DFT (r2SCAN) run on titanium monosilicide (space group Pnma, orthorhombic), tin diffusion by exchange with a vacancy, on Si's site, paired with a vacancy of Si, axes b < c < a finished: tin Bader net charge in the minimum-energy state = -1.13 e, local magnetic moment on Sn in the most stable configuration = 0.02 μ_B, ground-state relaxation volume = 6.2 Å3, d_min(Sn-Si) in the lowest-energy configuration = 2.56 angstrom, d_min(Sn-Ti) in the lowest-energy configuration = 2.63 angstrom